Calculations on polar o-ZrO$_{2}$ with 6.25% of the cations replaced by Sc and 1.56% of the O sites left vacant as compensation ((111) layer biaxially strained by 0%, one Zr$_{30}$Sc$_{2}$O$_{63}$ quasirandom cell, no configurational averaging) with r²SCAN+rVV10 yield an average Born effective charge of Sc of 3.95 e, an average Born effective charge of Zr of 5.35 e and an average Born effective charge of O of -2.67 e.